Simulation summary

Sc6InAlN8 (space group R3m) by PET-OMat-S+D3(BJ) (machine-learned potential) → cell volume per atom 11.0 Å³/atom
ZnCuAuAg (space group Pmmm) by HSE (remark: doubtful: it includes the strain energy of another functional's geometry) → ΔHf -0.10 eV per atom
InScY2N4 (space group Pmmm) by r²SCAN (remark: without LO-TO splitting) → highest phonon wavenumber at q = 0 (without LO–TO splitting) 605 cm^-1
Na2SrBiF (space group P4/mmm) by PET-MAD-S 1.6 (machine-learned potential) → Voigt–Reuss–Hill shear modulus 28.36 GPa, E_VRH 68.14 GPa, elastic stiffness constant C11 85.22 GPa, elastic stiffness constant C12 16.19 GPa, elastic stiffness constant C13 16.39 GPa, elastic stiffness constant C33 74.59 GPa